Computed values

## PbLi2TeO6 in R3, no. 146
DFT (LDA) results
computed minimum direct energy gap: 1.552 eV

## CoMnHf2 in P4/mmm, no. 123, P4/mmm order with 33% unlike pairs
DFT-PBEsol results
a-axis length: 3.113 Å
lattice constant c: 6.164 Å
D_calc: 13.09 g/cm^3
mean NN distance: 2.682 Å

## ordered W0.5Mo0.5Te2 in P-6m2, no. 187
PBE+D3(BJ) results
remark: without LO-TO splitting
top zone-centre optical mode: 288 1/cm

## InMn8Tm3 in P6_3/mmc, no. 194
DFT-PBE results
a-axis length: 5.287 Å
lattice constant c: 16.54 Å

## Y2Sc4InN7 in Cm, -2.25% uniaxial strain along [100]
DFT (LDA) results
maximum first-shell bond length around scandium: 2.310 Å
average lateral strain: 0.576 %

## LiHTa2O6 in R3, no. 146
DFT (r2SCAN) results
remark: doubtful
electron effective mass m*: 1.43 m₀

## TiPbLa2O6 in R-3, no. 148
DFT-PBE results
average volume per atom: 15 A^3/atom

## ZrW3GeSi7 in I4mm, no. 107
DFT-PBE results
D_calc: 8.676 g/cm^3
mean NN distance: 2.659 Å
a-axis length: 4.635 Å
lattice constant c: 16.25 Å
mean Zr-site bond distance (CN = 10): 2.707 Å

## NaCl-type calcium selenide
DFT-PBE results
static dielectric constant: 13
observed: static permittivity = 7.8

## La2GeSiO7 in Cm, no. 8
DFT-PBE results
G_H: 33.79 GPa
aggregate Young's modulus Y (VRH): 91.57 GPa

## 2H-tungsten disulfide in P6_3/mmc, no. 194
DFT (LDA) results
computed band gap E_g: 0.8 eV
observed: band gap = 1.35 eV (2H, single crystal, 300 K, indirect, optical absorption)

## Nb2Li16N8O in R-3, no. 148, -0.75% biaxial strain in the (11-20) plane
PET-OMat-S (machine-learned potential) results
average volume per atom: 10 A^3/atom

## Ti2ScNaO6 in P4/mmm, no. 123
SevenNet-l3i5 (machine-learned potential) results
average volume per atom: 11 A^3/atom

## Co2Ni3Si10 in Immm, +2% biaxial strain in the (001) plane, other dimensions held
PET-OMat-S (machine-learned potential) results
ΔE vs. the undeformed cell: 10.09 meV atom⁻¹
average of the two in-plane principal stresses (tension taken as positive): 6.063 GPa

## ordered Sn0.75Ge0.25Se2 in P2/m, no. 10
PBE+D3(BJ) results
a-axis length: 8.830 Å
unit-cell edge length b: 3.790 Å
lattice constant c: 8.900 Å
D_calc: 5.939 g/cm^3
mean NN distance: 2.668 Å
β angle of the conventional unit cell: 95.39 deg

## ordered CrZr0.5Ti0.5N2 in Pmm2, no. 25
MACE-MPA-0 (machine-learned potential) results
remark: without LO-TO splitting
top zone-centre optical mode: 497 1/cm